| formula | space group | case | theory | mean outward shift of the defect site's first shell of neighbours [Å] | largest shift of a host atom [Å] |
|---|---|---|---|---|---|
| InAlPAs | R3m | neutral Al vacancy, under -1.5% of biaxial strain in the (0001) plane (on the ordered crystal's own axes), 28-atom cell | DFT-PBEsol | -0.583 | 2.188 |
| ordered WS₁.₂₅Te₀.₇₅ | Pm | neutral sulfur-on-tungsten antisite defect (S_W) (site 2 of 4), 24-atom host supercell | PBE+D3(BJ) | 0.049 | 0.092 |
| vacancy-ordered double perovskite SnCs₂Cl₆ | Fm3̄m | neutral vacant tin site (Va_Sn), 36-atom host supercell | DFT-PBE | -0.377 | 1.952 |
| HfTi5N6 | P-3m1 | neutral Ti vacancy (site 1 of 3), 48-atom cell | DFT-PBEsol | 0.069 | 0.088 |
| MoSi2-type Hf2Cu | I4/mmm | neutral Cu-on-Hf antisite, under -1% of biaxial strain in the (001) plane, 27-atom cell | DFT-PBEsol | -0.051 | 0.112 |
| CdZnTe2 | R3m | neutral Cd-on-Te antisite (next to 3 Cd and 1 Zn), 28-atom cell | DFT-PBE | -0.020 | 0.292 |
| ordered Mg₀.₄Zn₀.₆O | R3m | neutral vacant magnesium site (Va_Mg) (site 2 of 2), 30-atom host supercell | DFT-PBE | 0.262 | 0.284 |
| TaLi₂SbO₆ | R3̄ | neutral vacant tantalum site (Va_Ta), 40-atom host supercell | DFT-PBE | 0.208 | 0.766 |